DFT results

| Compound | Space group | Functional | Result |
|---|---|---|---|
| Au<sub>4</sub>PbBi | F-43m | DFT (PBEsol) | density of states N(E) averaged over approximately E<sub>F</sub> ± 0.2 eV 0.367 states/eV per atom |
| MgCdHgSe<sub>3</sub> | P3m1 | GW (G0W0 from PBE) | calculated smallest direct gap 0.764 eV |